Simulation summary

Calculations on Ru6Zn4SiGe (space group C2/m) with LDA (VWN) (remark: doubtful: it includes the strain energy of another functional's geometry) yield a ΔH_mix relative to Ru3Zn2Si (Cmmm) and Ru3Zn2Ge (Cmmm) of 2.268 meV per atom.